DFT results

Ta substituting for Sc in rock-salt ScSe (Fm-3m) (1 in 16) was studied in r²SCAN, where its lattice constant a equals 5.457 Å, its mean distance between the dopant and its 6 nearest neighbours equals 2.772 Å and its relative change in volume per atom equals -0.252 %.
Within GGA-PBEsol, the (110) surface plane of Rh4Ni (I4/m) (12.5 Å thick film) is found to have a WF of 4.84 eV.
A neutral Ti vacancy (site 3 of 3) in LiTi3O6 (R3) (40-atom cell) was studied in r²SCAN, where its net magnetic moment of the simulation cell (spin only) equals 0.000 Bohr magnetons and its maximum local spin moment equals 0.000 Bohr magnetons.
Within r2SCAN+SOC, silicon replacing aluminum (next to 3 Al, 3 Co, 3 Cu and 2 Ir) in IrCo2Cu2Al5 (C2/m) (site fraction 1/15) is found to have an energy of substitution of -0.03 eV.
Within HSE06, the (100) surface of Ca2AgCu2 (C2/c) (14.2 Å film) is found to have a WF of 2.71 eV.
Aluminum replacing tantalum (site 1 of 2) in 4H(b)-tantalum diselenide (site fraction 1/12) was studied in r2SCAN+D3(BJ) (remark: doubtful), where its lattice parameter c equals 25.08 Å.
Within MS-B86bl, lanthanum replacing barium in BaCuGe3 (I4mm) (site fraction 1/5) (remark: doubtful: it includes the strain energy of another functional's geometry) is found to have an energy of substitution of -0.54 eV.
Within MS1, a neutral C-on-B antisite in MgB2C2 (Pnnm) (60-atom cell) (remark: doubtful: the moment doesn't fit the electron count, so bands are partly filled on this k-mesh) is found to have a net magnetic moment of the simulation cell (spin only) of 0.805 Bohr magnetons and a maximum local spin moment of 0.169 Bohr magnetons.
Ta5W4Pt (P4/mmm) was studied in HSE06, where its calculated E_g equals 0.00 eV.
Within r²SCAN, silicon replacing arsenic (site 1 of 2) in Ga2Al2PAs3 (Fmm2) (site fraction 1/12) is found to have an energy of substitution of 2.15 eV.
Within TASK, the (100) surface plane of BaSr3Sb2O (I4mm) (5.0 Å thick film) is found to have a valence band maximum below the vacuum level of 1.79 eV.
The neutral boron interstitial in CoAl11 (P-3m1) (simulation box of 48 atoms) was studied in HSE06, where its average DOS within approximately ±0.4 eV of the Fermi level equals 0.353 states/eV per atom, its spin polarization ratio near the Fermi energy equals -7.16 % and its maximum local spin moment equals 1.437 Bohr magnetons.